With r2SCAN, we obtain for AgAsO4 [C2/c] an electron band mass of 4.30 mₑ.